We ran DFT (LDA) on Sn5Sr(010) in Immm, #71 (slab thickness = 10.4 Å) (remark: doubtful: it includes the strain energy of another functional's geometry) and found that its γ_surf is 0.78 J m-2. We ran PET-MAD-S 1.6 (machine-learned potential) on Zn2SrF6(010) in C2/m, #12 (slab thickness = 8.0 Å) and found that its γ_surf is 0.50 J m-2. When CdCa2O3(001) in Immm, #71 (slab thickness = 20.0 Å) is calculated with hybrid DFT (HSE06), the γ_surf is 1.53 J m-2. When the (110) surface of Sc4AuGa3 in P4/mmm (7.1 Å film) is calculated with r2SCAN+D3(BJ)-ATM (remark: doubtful: it includes the strain energy of another functional's geometry), the γ_surf is 1.41 J m-2. When In2Cu3Pd4(010) in C2/m, #12 (slab thickness = 8.1 Å) is calculated with optB88-vdW (remark: doubtful: it includes the strain energy of another functional's geometry), the γ_surf is 1.46 J m-2. When the (100) surface of BaRhGe3 in I4mm (11.3 Å film) is calculated with WC (remark: doubtful: it includes the strain energy of another functional's geometry), the γ_surf is 0.91 J m-2. When InAuPd4(100) in C2/m, #12 (slab thickness = 8.4 Å) is calculated with DFT (r2SCAN), the γ_surf is 1.59 J m-2. When Rh3ZrY2(10-10) in P-3m1, #164 (slab thickness = 8.2 Å) is calculated with PET-OMat-S (machine-learned potential), the γ_surf is 1.19 J m-2. We ran DFT (PBEsol) on In4La3Mg2(110) in C2/m, #12 (slab thickness = 9.0 Å) and found that its γ_surf is 0.88 J m-2. We ran PET-OMat-S (machine-learned potential) on ordered Sc0.2In0.6Ga0.2N(11-20) in R3m, #160 (slab thickness = 3.4 Å) and found that its γ_surf is 1.08 J m-2. We ran PET-OMat-S (machine-learned potential) on ordered Ga0.5Al0.5As0.5Sb0.5(010) in Pmc2_1, #26 (slab thickness = 14.4 Å) and found that its γ_surf is 0.41 J m-2. We ran hybrid DFT (HSE06) on SnAu2In2(010) in P2_1/m, #11 (slab thickness = 7.1 Å) (remark: doubtful: it includes the strain energy of another functional's geometry) and found that its γ_surf is 0.66 J m-2. We ran MACE-MPA-0 (machine-learned potential) on Ru2Cr(010) in Pnma, #62 (slab thickness = 6.0 Å) and found that its γ_surf is 2.45 J m-2. We ran PET-OMat-S (machine-learned potential) on Au3Co2Hf3(10-10) in P-62m, #189 (slab thickness = 18.0 Å) and found that its γ_surf is 2.08 J m-2. When the (100) surface of Ag4Al5 in P-1 (4.0 Å film) is calculated with HSE12 (remark: doubtful: it includes the strain energy of another functional's geometry), the γ_surf is 1.03 J m-2. We ran PET-OMat-S (machine-learned potential) on the (100) surface of SrAg2Zn2 in P4/nmm (4.5 Å film) and found that its γ_surf is 0.61 J m-2. When the (001) surface of Au3InGaSb in P21/m (8.1 Å film) is calculated with DFT (r2SCAN), the γ_surf is 0.57 J m-2. When ZnO(11-20) in R3m, #160 (slab thickness = 9.7 Å) is calculated with r2SCAN+D3(BJ)-ATM, the γ_surf is 1.29 J m-2. When the (0001) surface of NbNi3 in P63/mmc (8.5 Å film) is calculated with HSE03 (remark: doubtful: it includes the strain energy of another functional's geometry), the γ_surf is 2.25 J m-2. When ZrHfO(11-20) in P3m1, #156 (slab thickness = 8.1 Å) is calculated with hybrid DFT (HSE06) (remark: doubtful: it includes the strain energy of another functional's geometry), the γ_surf is 2.03 J m-2. We ran optPBE-vdW on ErH3O3(0001) in P6_3/m, #176 (slab thickness = 7.0 Å) (remark: not the ground state; doubtful: it includes the strain energy of another functional's geometry) and found that its γ_surf is 0.52 J m-2. We ran PET-OMAD-S (machine-learned potential) on Pt5P2(001) in C2/c, #15 (slab thickness = 11.0 Å) and found that its γ_surf is 1.80 J m-2. We ran DFT (r2SCAN) on the (110) surface of Mn5FeCo4 in P4/mmm (4.0 Å film) and found that its γ_surf is 2.05 J m-2. We ran DFT (PBEsol) on the (100) surface of PtPdZn4 in C2/m (4.1 Å film) and found that its γ_surf is 1.18 J m-2.